crystal	symmetry	theory	remark	maximum zone-center phonon frequency (no LO-TO splitting) [cm-1]
rhombohedral tantalum aluminum sulfide (Ta3Al2S6)	R32	PET-MAD-S 1.6 (machine-learned potential)	without LO-TO splitting	355